Calculated properties

Formula  System  Method  Remark  Shift in S 2p3/2 core ionisation energy relative to sulfur attached to 2 H in H2S gas [eV]  S 2p3/2 CLS in the initial-state approximation, relative to S bonded to 2 H in an isolated H2S molecule [eV]  Final-state term of ΔBE(S 2p3/2) vs. gas-phase H2S (reference S bonded to 2 H) [eV]
OH-terminated α-cristobalite SiO2(101) bearing 4.9 single Si–OH groups per square nanometer  S atom (in C8H21HfN2S; bonded to H and Hf; accepting an H bond from O) of the adsorbed product of the step O-Hf(NEt2)3* + H2S → O-Hf(NEt2)2(SH)* + HNEt2 (earlier: Hf(NEt2)4 binds at O-H and loses NEt2 as HNEt2), coverage 0.61 per nm²  r²SCAN ΔSCF on r²SCAN+rVV10 geometries  not checked against measurements; the product may have lower forms  -2.76  -0.78  -1.98